formula  system  functional  remark  decadic logarithm of the forward rate coefficient in s⁻¹ at 200 °C  decadic logarithm of the forward rate coefficient in s⁻¹ at 300 °C  decadic logarithm of the forward rate coefficient in s⁻¹ at 400 °C
reaction Ru(chd)(CO)3* → Ru(cyclo[CH2CHCHCHCHCH])(CO)3* + H* on Al-terminated RuAl(100) precovered with 16.1 H per nm²  1.61 nm² cell, chd: 1,3-cyclohexadiene  harmonic transition-state theory on r2SCAN+rVV10//rev-vdW-DF2  the same calculation in rev-vdW-DF2 missed its lab check on clean surfaces' barriers; may be too fast, as any rise to the separated fragments isn't counted  3.0  4.8  6.0